{"formula": "NbWSSe3", "sg": "P3m1", "xc": "rev-vdW-DF2", "density of states within about 0.4 eV of the Fermi energy [states/eV per atom]": 0.394}